DFT results

Crystal & Space group & Case & Functional & Remark & Result \\
\hline
monoclinic NbW$_{5}$Mo$_{2}$ & C2/m & H$_{i}^{0}$ center, vs. pure elements, 24 atoms/cell & LDA & doubtful: it includes the strain energy of another functional's geometry & ΔE$_{f}$ 0.01 eV \\
monoclinic ordered Hf$_{0.5}$Ti$_{0.5}$Ni & P2$_{1}$/m & (100) face, film thickness 14.2 Å & HSE06 & doubtful: it includes the strain energy of another functional's geometry & specific surface energy 1.80 J/m2 \\
orthorhombic Sr$_{2}$Pd & Pnma & - & HSE06 & - & calculated energy gap 0.00 eV \\
orthorhombic SnHg$_{3}$Se$_{4}$ & Pmn2$_{1}$ & - & r2SCAN & doubtful & directional harmonic mean hole mass ⟨1/m$_{h}$*⟩⁻¹ 0.670 m₀ \\